RPBE//r2SCAN+rVV10 predicts that the ligand transfer F* + SnCl4 → Cl* + SnFCl3, which hands Cl to a top Al atom (originally bonded to 3 O and 3 F) on (0001) surface of fluorinated α-Al<sub>2</sub>O<sub>3</sub>, 15.3 F atoms/nm² (1.37 nm² cell) (remark: not checked against measurements) has an adsorption energy before reaction (negative if bound) of 0.20 eV and a reaction energy (from the separated reactants to the separated products, in the surface's lowest form found) of 1.60 eV. rev-vdW-DF2//r2SCAN+rVV10 predicts that the reaction N-SiH2(NMe2)* + NH3 → N-SiH2(NH2)* + HNMe2 (co-reactant's ligand exchange; following N-H* + SiH2(NMe2)2 → N-SiH2(NMe2)* + HNMe2; the grafted Si is bonded to one NH of the surface) on NH<sub>2</sub>/NH-terminated β-Si<sub>3</sub>N<sub>4</sub>(0001) (6.0 and 6.0 nm⁻², respectively) (1.50 nm² cell) (remark: not checked against measurements) has an adsorption energy before reaction (negative if bound) of -0.27 eV, a reaction energy (from the separated reactants to the separated products) of 0.13 eV, a reaction energy (from the separated reactants to the adsorbed products, before desorption) of -0.08 eV and a desorption energy of the gaseous product of 0.21 eV. rev-vdW-DF2//r2SCAN+rVV10 predicts that the etch step *TiF3 + HF(g) → *TiF3-F + H (on 1 O), where F is shared with Ti, Sr and Sr (HF splitting its H-F bond; once the site has reacted with 3 HF) on adsorbate-free, TiO<sub>2</sub>-terminated (001) slab of tetragonal SrTiO<sub>3</sub> (1.21 nm² cell) (remark: not checked against measurements) has an adsorption energy before reaction (negative if bound) of -0.87 eV. HSE06-D3(BJ)//r2SCAN+rVV10 with a CCSD(T) cluster correction gives the etch step (*O)3Si(OCH3) + H2O(g) → (*O)2Si(OCH3)(OH) + *OH (H2O breaking the Si-O back bond) on (101) α-cristobalite SiO<sub>2</sub> bearing 4.9 OCH<sub>3</sub> groups per nm² (1.63 nm² cell) (remark: not checked against measurements) an adsorption energy before reaction (negative if bound) of -0.37 eV and a reaction energy (from the separated reactants to the product) of 0.38 eV. HSE06-D3(BJ)//r2SCAN+rVV10 predicts that the etch step (*Ge)2(*GeH)Ge(SH) + H2O(g) → (*Ge)2(*GeH)Ge(OH) + H2S(g) (H2O replacing SH) on Ge(100)-(2×1) with mixed SH/H termination, one SH and one H on every dimer, all SH on a common side of the row (at a site where one Ge atom starts bonded to S at 2.26, Ge at 2.45, Ge at 2.46, Ge at 2.50 Å, 1.28 nm² cell) (remark: not checked against measurements) has an adsorption energy before reaction (negative if bound) of -0.41 eV, a reaction energy (from the separated reactants to the separated products) of 0.66 eV, a reaction energy (from the separated reactants to the separated products, at the best site found) of 0.57 eV, a reaction energy (from the separated reactants to the adsorbed products, before desorption) of 0.28 eV and a desorption energy of the gaseous product of 0.38 eV. HSE06-D3(BJ)//r2SCAN+rVV10 predicts that the etch step (*Si)2(*SiBr)SiBr + MeOH(g) → (*Si)2(*SiBr)Si(OCH3) + HBr(g) (MeOH replacing Br) on Br-terminated Si(100)-(2×1) (one Br per dimer atom) (1.18 nm² cell) (remark: not checked against measurements) has an adsorption energy before reaction (negative if bound) of -0.22 eV, a reaction energy (from the separated reactants to the separated products) of 0.25 eV, a reaction energy (from the separated reactants to the adsorbed products, before desorption) of 0.01 eV and a desorption energy of the gaseous product of 0.24 eV. HSE06-D3(BJ)//r2SCAN+rVV10 gives the reaction AsH2C(CH3)3(g) → AsHC(CH3)3* + H* (dissociative adsorption) at the two atoms of one dimer (bare As and bare As) on clean GaAs(001)-β2(2×4) (the dimer is a top one, 2.55 nm² cell) (remark: not checked against measurements; the adsorbed state is at another site) an adsorption energy before reaction (negative if bound) of -1.44 eV. r2SCAN+rVV10 predicts that the reaction H2S(g) → SH* + H* (dissociative adsorption; SH goes to the Ga atom and H to the Sb atom) at two bonded surface atoms (bare Ga and bare Sb) on unpassivated clean GaSb(110) surface (1.58 nm² cell) (remark: not checked against measurements) has an adsorption energy before reaction (negative if bound) of -0.78 eV and a reaction energy (from the separated reactants to the product) of -0.77 eV.